DFT results

Q: What does rev-vdW-DF2 give for Cs4Ba3Bi(CO3)4SeF3 (space group Pmm2)?
A: The energy above competing phases is 30 meV/atom.

Task: estimate the r2SCAN+U result for Au3Cr7O12 (space group P6_3/mcm).
Answer: energy above competing phases 56 meV/atom

Task: estimate the HSE06 hybrid DFT result for Zn2InSbO6 (space group R3).
Answer: energy above competing phases 41 meV/atom

Q: What does r2SCAN meta-GGA give for CaHf4TiCo4PtSb6 (space group P3m1)?
A: The energy above competing phases is 4 meV/atom.

Q: What does r2SCAN meta-GGA give for Ba9La2Ti12O36 (space group Cm)?
A: The energy above competing phases is 23 meV/atom.

Task: estimate the r2SCAN meta-GGA result for Si3Te5Se (space group P2_1/c).
Answer: energy above competing phases 12 meV/atom

Task: estimate the r2SCAN+rVV10 result for PbPoS3 (space group R3c) (remark: with spin-orbit coupling).
Answer: energy above competing phases 101 meV/atom

Task: estimate the r2SCAN meta-GGA result for Sc3B3N (space group P-3m1).
Answer: energy above competing phases 16 meV/atom